We ran GGA-PBEsol on NiAgCu2 (R3m) and found that its bulk elastic modulus is 163 GPa.

When the Ti-Nb compound TiNb4 (C2/m) is calculated with PET-OMAD-S (machine-learned potential), the bulk elastic modulus is 136 GPa.

When AgCd2AlTe4 (I-42m) is calculated with PET-MAD-S 1.6+D3(BJ) (machine-learned potential), the bulk elastic modulus is 44 GPa.

We ran MACE-MPA-0 (machine-learned potential) on the Fe-Pd-Pt compound Fe12PdPt3 (Im-3m) and found that its bulk elastic modulus is 160 GPa.

We ran GGA-PBEsol on Cu2SiSe3 (Imm2) and found that its bulk elastic modulus is 76 GPa.

We ran GGA-PBEsol on Cs2AlHF4 (P4/mmm) and found that its bulk elastic modulus is 25 GPa.

We ran r²SCAN on the V-Fe-Ir compound V6FeIr (Pm-3) and found that its bulk elastic modulus is 244 GPa.

When the Fe-Co-Ni compound FeCo3Ni8 (P-31m) is calculated with GGA-PBEsol, the bulk elastic modulus is 232 GPa.